First-principles data

Task: estimate the optB86b-vdW on r2SCAN geometries result for vacancy-assisted Cd migration in Hf (space group P6₃/mmc) (Hf-site substitutional–vacancy pair, vacancy also on the Hf site) (remark: the same calculation in r2SCAN missed its lab check on differences between solutes).
Answer: diffusion activation energy at the equilibrium vacancy concentration 3.15 eV and diffusion activation energy at constant vacancy concentration 0.83 eV

Task: estimate the optB86b-vdW on r2SCAN geometries result for vacancy-assisted Ga migration in NTi (space group Fm3̄m) (substitutional on the N site, paired with a N vacancy, chemical potentials limited by the elemental phases or spontaneous vacancy formation, competing compounds neglected) (remark: the same calculation in r2SCAN missed its lab check; diffusion in real samples may be far faster).
Answer: diffusion activation energy at the equilibrium vacancy concentration under Ti-rich conditions 2.83 eV and diffusion activation energy at the equilibrium vacancy concentration under N-rich conditions 5.34 eV

Task: estimate the PBEsol on r2SCAN geometries result for vacancy-assisted Ru migration in AlSc (space group Pm3̄m) (substitutional on the Al site, paired with an Al vacancy, chemical potentials limited by the elemental phases or spontaneous vacancy formation, competing compounds neglected) (remark: the same calculation in r2SCAN missed its lab check; the whole cell distorts, so it may depend on the cell's size; an upper bound; diffusion in real samples may be far faster).
Answer: diffusion activation energy at the equilibrium vacancy concentration under Sc-rich conditions 3.19 eV and diffusion activation energy at the equilibrium vacancy concentration under Al-rich conditions 4.12 eV

Q: What does optB86b-vdW on r2SCAN geometries give for Rh migration by the vacancy mechanism in TiAl3 (space group I4/mmm) (starting from Rh on Al's site and a vacancy of Al, whose lowest pair has Rh moved to Ti's site, rich limits set by the pure elements or spontaneous vacancies, ignoring other compounds) (remark: the same calculation in r2SCAN missed its lab check; diffusion in real samples may be far faster)?
A: The diffusion activation energy at the equilibrium vacancy concentration under Ti-rich conditions is 2.67 eV and the diffusion activation energy at the equilibrium vacancy concentration under Al-rich conditions is 3.21 eV.

Q: What does PBEsol on r2SCAN geometries give for vacancy-assisted Re migration in NV₂ (space group P3̄1m) (substitutional on the V site, paired with a V vacancy, chemical potentials limited by the elemental phases or spontaneous vacancy formation, competing compounds neglected) (remark: the same calculation in r2SCAN missed its lab check; diffusion in real samples may be far faster)?
A: The diffusion activation energy at the equilibrium vacancy concentration under V-rich conditions is 6.04 eV and the diffusion activation energy at the equilibrium vacancy concentration under N-rich conditions is 4.35 eV.

Task: estimate the RPBE on r2SCAN geometries result for Na migration by the vacancy mechanism in Ta2C (space group P-3m1) (on Ta's site, paired with a vacancy of Ta, rich limits set by the pure elements or spontaneous vacancies, ignoring other compounds) (remark: the same calculation in r2SCAN missed its lab check; diffusion in real samples may be far faster).
Answer: diffusion activation energy at the equilibrium vacancy concentration under Ta-rich conditions 7.77 eV and diffusion activation energy at the equilibrium vacancy concentration under C-rich conditions 6.77 eV

Task: estimate the RPBE on r2SCAN geometries result for vacancy-assisted Ir migration in Ti (space group P6₃/mmc) (Ti-site substitutional–vacancy pair, vacancy also on the Ti site) (remark: the same calculation in r2SCAN missed its lab check on differences between solutes; a lower path may be missing).
Answer: diffusion activation energy at the equilibrium vacancy concentration 2.69 eV and diffusion activation energy at constant vacancy concentration 0.60 eV

Task: estimate the PBEsol on r2SCAN geometries result for Ir migration by the vacancy mechanism in TiSi2 (space group Cmcm) (on Ti's site, paired with a vacancy of Ti, axes a < c < b, rich limits set by the pure elements or spontaneous vacancies, ignoring other compounds) (remark: the same calculation in r2SCAN missed its lab check; diffusion in real samples may be far faster).
Answer: diffusion activation energy at the equilibrium vacancy concentration under Ti-rich conditions 6.94 eV and diffusion activation energy at the equilibrium vacancy concentration under Si-rich conditions 4.92 eV

Q: What does PBEsol on r2SCAN geometries give for vacancy-assisted Fe migration in Al₃Nb (space group I4/mmm) (substitutional on the Al site, paired with an Al vacancy, chemical potentials limited by the elemental phases or spontaneous vacancy formation, competing compounds neglected) (remark: the same calculation in r2SCAN missed its lab check; diffusion in real samples may be far faster)?
A: The diffusion activation energy at the equilibrium vacancy concentration under Nb-rich conditions is 2.85 eV and the diffusion activation energy at the equilibrium vacancy concentration under Al-rich conditions is 3.42 eV.

Q: What does DFT (r2SCAN) give for vacancy-assisted Zr migration in NTa₂ (space group P3̄1m) (substitutional on the Ta site, paired with a Ta vacancy, chemical potentials limited by the elemental phases or spontaneous vacancy formation, competing compounds neglected) (remark: this method missed its lab check; diffusion in real samples may be far faster)?
A: The diffusion activation energy at the equilibrium vacancy concentration under Ta-rich conditions is 6.17 eV and the diffusion activation energy at the equilibrium vacancy concentration under N-rich conditions is 4.63 eV.

Task: estimate the optB86b-vdW on r2SCAN geometries result for vacancy-assisted Ni migration in RuSi (space group Pm3̄m) (substitutional on the Ru site, paired with a Ru vacancy, chemical potentials limited by the elemental phases or spontaneous vacancy formation, competing compounds neglected) (remark: the same calculation in r2SCAN missed its lab check; an upper bound; diffusion in real samples may be far faster).
Answer: diffusion activation energy at the equilibrium vacancy concentration under Ru-rich conditions 4.49 eV and diffusion activation energy at the equilibrium vacancy concentration under Si-rich conditions 3.89 eV

Q: What does RPBE on r2SCAN geometries give for Be migration by the vacancy mechanism in Ti2AlN (space group P63/mmc) (on Al's site, paired with a vacancy of Al) (remark: the same calculation in r2SCAN missed its lab check; diffusion in real samples may be far faster)?
A: The E_a for diffusion, equilibrium c_v, vs. bulk Al is 3.71 eV.

Task: estimate the DFT (r2SCAN) result for Al migration by the vacancy mechanism in Mo3Si (space group Pm-3n) (on Mo's site, paired with a vacancy of Mo, rich limits set by the pure elements or spontaneous vacancies, ignoring other compounds) (remark: this method missed its lab check; an upper bound; diffusion in real samples may be far faster).
Answer: diffusion activation energy at the equilibrium vacancy concentration under Mo-rich conditions 4.38 eV and diffusion activation energy at the equilibrium vacancy concentration under Si-rich conditions 3.94 eV

Q: What does optB86b-vdW on r2SCAN geometries give for vacancy-assisted Os migration in NZr (space group Fm3̄m) (substitutional on the Zr site, paired with a Zr vacancy, chemical potentials limited by the elemental phases or spontaneous vacancy formation, competing compounds neglected) (remark: the same calculation in r2SCAN missed its lab check; a structure wasn't relaxed in its final electronic state; diffusion in real samples may be far faster)?
A: The diffusion activation energy at the equilibrium vacancy concentration under Zr-rich conditions is 5.53 eV and the diffusion activation energy at the equilibrium vacancy concentration under N-rich conditions is 2.71 eV.

Task: estimate the RPBE on r2SCAN geometries result for vacancy-assisted Pt migration in AlCTi₂ (space group P6₃/mmc) (Al-site substitutional–vacancy pair, vacancy also on the Al site) (remark: the same calculation in r2SCAN missed its lab check; diffusion in real samples may be far faster).
Answer: E_a for diffusion, equilibrium c_v, vs. bulk Al 3.40 eV

Q: What does DFT (r2SCAN) give for Li migration by the vacancy mechanism in TiSi (space group Pnma) (on Si's site, paired with a vacancy of Si, axes b < c < a, rich limits set by the pure elements or spontaneous vacancies, ignoring other compounds) (remark: this method missed its lab check; diffusion in real samples may be far faster)?
A: The diffusion activation energy at the equilibrium vacancy concentration under Ti-rich conditions is 3.71 eV and the diffusion activation energy at the equilibrium vacancy concentration under Si-rich conditions is 5.32 eV.

Task: estimate the optB86b-vdW on r2SCAN geometries result for Cd migration by the vacancy mechanism in TiC (space group Fm-3m) (on C's site, paired with a vacancy of C, rich limits set by the pure elements or spontaneous vacancies, ignoring other compounds) (remark: the same calculation in r2SCAN missed its lab check; diffusion in real samples may be far faster).
Answer: diffusion activation energy at the equilibrium vacancy concentration under Ti-rich conditions 3.02 eV and diffusion activation energy at the equilibrium vacancy concentration under C-rich conditions 3.89 eV

Task: estimate the DFT (r2SCAN) result for vacancy-assisted Ni migration in Al (space group Fm3̄m) (Al-site substitutional–vacancy pair, vacancy also on the Al site) (remark: this method missed its lab check on differences between solutes).
Answer: diffusion activation energy at the equilibrium vacancy concentration 1.75 eV and diffusion activation energy at constant vacancy concentration 1.02 eV

Q: What does PBEsol on r2SCAN geometries give for K migration by the vacancy mechanism in VN (space group P-6m2) (on V's site, paired with a vacancy of V, rich limits set by the pure elements or spontaneous vacancies, ignoring other compounds) (remark: the same calculation in r2SCAN missed its lab check; a structure wasn't relaxed in its final electronic state; diffusion in real samples may be far faster)?
A: The diffusion activation energy at the equilibrium vacancy concentration under V-rich conditions is 6.69 eV and the diffusion activation energy at the equilibrium vacancy concentration under N-rich conditions is 3.93 eV.

Task: estimate the DFT (r2SCAN) result for vacancy-assisted Nb migration in B₂Zr (space group P6/mmm) (substitutional on the Zr site, paired with a Zr vacancy, chemical potentials limited by the elemental phases or spontaneous vacancy formation, competing compounds neglected) (remark: this method missed its lab check; may not be converged with the cell's size; diffusion in real samples may be far faster).
Answer: diffusion activation energy at the equilibrium vacancy concentration under Zr-rich conditions 11.56 eV and diffusion activation energy at the equilibrium vacancy concentration under B-rich conditions 8.36 eV

Task: estimate the optB86b-vdW on r2SCAN geometries result for Ca migration by the vacancy mechanism in NiSi2 (space group Fm-3m) (on Si's site, paired with a vacancy of Si, rich limits set by the pure elements or spontaneous vacancies, ignoring other compounds) (remark: the same calculation in r2SCAN missed its lab check; diffusion in real samples may be far faster).
Answer: diffusion activation energy at the equilibrium vacancy concentration under Ni-rich conditions 0.77 eV and diffusion activation energy at the equilibrium vacancy concentration under Si-rich conditions 1.26 eV

Q: What does RPBE on r2SCAN geometries give for vacancy-assisted Ni migration in NNb (space group P6̄m2) (substitutional on the N site, paired with a N vacancy, chemical potentials limited by the elemental phases or spontaneous vacancy formation, competing compounds neglected) (remark: the same calculation in r2SCAN missed its lab check; diffusion in real samples may be far faster)?
A: The diffusion activation energy at the equilibrium vacancy concentration under Nb-rich conditions is 3.47 eV and the diffusion activation energy at the equilibrium vacancy concentration under N-rich conditions is 5.38 eV.

Task: estimate the optB86b-vdW on r2SCAN geometries result for vacancy-assisted Nb migration in AlRh (space group Pm3̄m) (substitutional on the Rh site, paired with a Rh vacancy, chemical potentials limited by the elemental phases or spontaneous vacancy formation, competing compounds neglected) (remark: the same calculation in r2SCAN missed its lab check; an upper bound; diffusion in real samples may be far faster).
Answer: diffusion activation energy at the equilibrium vacancy concentration under Rh-rich conditions 5.02 eV and diffusion activation energy at the equilibrium vacancy concentration under Al-rich conditions 3.29 eV

Task: estimate the PBEsol on r2SCAN geometries result for Nb migration by the vacancy mechanism in MoP (space group P-6m2) (on Mo's site, paired with a vacancy of Mo, rich limits set by the pure elements or spontaneous vacancies, ignoring other compounds) (remark: the same calculation in r2SCAN missed its lab check; a structure wasn't relaxed in its final electronic state; diffusion in real samples may be far faster).
Answer: diffusion activation energy at the equilibrium vacancy concentration under Mo-rich conditions 6.60 eV and diffusion activation energy at the equilibrium vacancy concentration under P-rich conditions 5.08 eV